| Compound | Space group | Theory | Remark | Highest zone-center phonon frequency [cm-1] |
|---|---|---|---|---|
| WV3C4 | Pmm2 | MACE-MPA-0 (machine-learned potential) | without LO-TO splitting | 611 |